Calculated properties

Compound; System; Method; Remark; Ratio of reverse rate constants for H and D, kr(H)/kr(D), at 125 °C; Ratio of reverse rate constants for H and D, kr(H)/kr(D), at 400 °C
C dangling bond (three Si back bonds) near the interface of SiO₂ with the polar faces of 4H-SiC; 0.8 Å into the 4H-SiC from interface 2, the C face, (000-1), of 4H-SiC against SiO2, total charge 0, reaction: C-H + H2O → C-OH + H2; r2SCAN + harmonic transition-state theory; "one path at one site in one model; only H's modes are counted, with one too many at the saddle; no tunnelling; not checked against measurements"; 0.9; 1.1
V_O near the a-Al₂O₃/bixbyite-In₂O₃(001) interface; 2.4 Å into the bixbyite In2O3 from interface 1, total charge +2, reaction: H in the O vacancy + H on a nearby anion → the vacancy + H2; r2SCAN + harmonic transition-state theory; "one path at one site in one model; only H's modes are counted; no tunnelling; not checked against measurements"; 2.6; 2.1